rev-vdW-DF2//r2SCAN+rVV10 run on amorphous SiO₂ surface bearing 4.1 OH groups per nm², reaction O-H* + O-AlMe(OiPr)* → (O)2Al(OiPr)* + CH4 (later ligand exchange; following O-H* + AlMe2(OiPr) → O-AlMe(OiPr)* + CH4; the grafted Al is bonded to one O and one OH of the surface), surface supercell of 1.45 nm² (remark: r2SCAN+rVV10 missed its lab check on barriers; a higher saddle may lie on the way; one patch of a glass that a learned potential made) finished: forward activation energy = 0.92 eV